DFT results

| Crystal | Functional | Remark | 298 K reaction enthalpy [kJ/mol] |
|---|---|---|---|
| gas-phase reaction RuCpEt(CO)2 + HF → RuCpF(CO)2 + C2H6 | CCSD(T)//PBE0-D3(BJ) | not checked against measurements | 5.2 |